First-principles data

substrate-free 1L-TiS3 with one adsorbed S atom | HSE06 (remark: depends on the cell's size; not checked against measurements) | binding energy of the free neutral atom to the sheet (positive if bound): 1.56 eV
β-Si3N4, Y-for-Si substitution, charge 0, spin 1/2, about Cs symmetry, nucleus: N with 3 Si at 1.75 to 1.78 Å, 2.84 Å from the atom with the most spin, mean of 2 alike | r2SCAN on HSE06 geometries | CQ(¹⁴N): -1.25 MHz | Voronoi atomic spin population ρ: 0.100 electrons
CaTiO3 (perovskite), (001) film at -2% biaxial strain, space group Pm | HSE06 on r2SCAN+rVV10 geometries (remark: not checked against measurements) | calculated energy gap: 4.2 eV
the gas-phase ion-pair formation e⁻ + MoCl2(NCMe) → MoCl(NCMe)⁺ + Cl⁻ + e⁻, NCMe: acetonitrile | r2SCAN-D4//ωB97X-D3(BJ) (remark: not checked against measurements) | 0 K thermochemical threshold energy: 7.66 eV
amorphous mixed oxide of indium, gallium and zinc in the atomic proportions 2:2:1, Ga atom (bonded to 4 O; 3.33 Å from the defect) at interstitial H (charge -1; as H on metal; nearest metals In at 1.8 Å, Ga at 2.7 Å, In at 2.9 Å, Ga at 3.3 Å and Ga at 3.7 Å) | r²SCAN (remark: such values missed their lab check; a learned potential made the glass; usually not the lowest form at this charge; includes a lasting rearrangement of the glass) | C_Q (e²qQ/h) of ⁷¹Ga: 13.4 MHz | EFG asymmetry parameter η: 0.41
bare (111)-oriented rhodium surface, O atom (bonded to C, and to Rh of the surface) of intact adsorbed HCOOH, coverage 1.01 per nm² | r2SCAN on r2SCAN+rVV10 geometries (remark: at best metastable, as a reacted form is lower) | ground-state q_Bader(O): -1.16 e | atoms-in-molecules (AIM) charge on O with the core vacancy present and its charge counted: -0.73 e | core-hole-induced increase in the adsorbate's Bader electron count (overestimates CT): 0.62
near-interface Ge dangling bond (back bonds: 2 Ge, 1 O) in GeO2 on Ge(001), 0.9 Å into the Ge from interface 1, total charge 0, reaction: Ge-H + H2O → Ge-OH + H2 | r2SCAN+rVV10 (remark: one path at one site in one model; an end point may not be fully relaxed; more than one step, with one saddle converged; the path dips below its start; not checked against measurements) | ΔE‡ (forward): 0.85 eV
Ru (0001), bare, reaction MoO2Cl2 → MoO2Cl* + Cl* at a full inhibitor layer of 3-hexyne (bound by hexyne → C6H9* + ½ H2; 3.2 per nm²), less one molecule per cell,, 1.57 nm² cell, gas at 10 Pa | transition-state theory on rev-vdW-DF2//r2SCAN+rVV10 (remark: not checked against measurements; from a constrained structure, not a true saddle; the top may be a constrained point on the way into the layer; with estimated vibrations) | log10(net TOF / s⁻¹) at 250 °C, without competing reactions: 1.5 | log10(net TOF / s⁻¹) at 400 °C, without competing reactions: 1.2 | log10(net TOF / s⁻¹) at 550 °C, without competing reactions: -0.4